HfN [Fm-3m], dissolved Sb, rich limits set by the pure elements or spontaneous vacancies, ignoring other compounds by DFT-r2SCAN (remark: this method missed its lab check) → activation energy for Hf-vacancy-mediated diffusion at equilibrium under Hf-rich conditions, referenced to the most stable site 4.99 eV, Q (V_N mechanism, equilibrium, Hf-rich, from the most stable site) 2.81 eV, Q (V_Hf mechanism, equilibrium, N-rich, from the most stable site) 3.90 eV, activation energy for N-vacancy-mediated diffusion at equilibrium under N-rich conditions, referenced to the most stable site 5.27 eV
hafnium(IV) carbide [No. 225], solute Ga atoms, element-rich limits at μ_i = μ_i(pure element) or where a vacancy formation energy reaches zero, other compounds neglected by DFT-r2SCAN (remark: this method missed its lab check; this route is in doubt) → activation energy for Hf-vacancy-mediated diffusion at equilibrium under Hf-rich conditions, referenced to the most stable site 13.80 eV, Q (V_Hf mechanism, equilibrium, C-rich, from the most stable site) 9.83 eV